Calculated properties

rhombohedral trithorium tetranitride (R3̄m) | DD-r2SCANH with spin-orbit coupling | energy by which the lowest direct gap exceeds the band gap with the DD-r2SCANH functional: 0.43 eV
monoclinic SrSn₃S₄ (Pm) | DD-r2SCANH with spin-orbit coupling | energy by which the lowest direct gap exceeds the band gap with the DD-r2SCANH functional: 0.04 eV